compound & system & theory & remark & Arrhenius activation energy of the surface reaction starting from the adsorbed state at 250 °C [eV] & log10[k(250 °C)/s⁻¹] for the adsorbed precursor state reacting & log10 of the backward rate constant (s⁻¹) at 250 °C & log10 of the fraction of impinging molecules that react at 250 °C \\
\hline
a-HfO2 with an OH site density of 6.7 sites/nm² & reaction [C4H10O3P]H* + HfCp(NMe2)3 → [C4H10O3P]Hf(C5H5)(NMe2)2* + HNMe2 (HfCp(NMe2)3 = (cyclopentadienyl)tris(dimethylamido)hafnium) at a full inhibitor layer of butylphosphonic acid (bound by BuPO3H2 + OH* → PC4H10O3* + H2O; 3.3 per nm²), lateral cell area 1.19 nm², under 10 Pa of gas & transition-state theory on HSE06-D3(BJ)//r2SCAN+rVV10 & not checked against measurements; from a constrained structure, not a true saddle; one patch of a glass that a learned potential made; the top may be a constrained point on the way into the layer; with estimated vibrations & 0.18 & 6.3 & 12.6 & -5.2 \\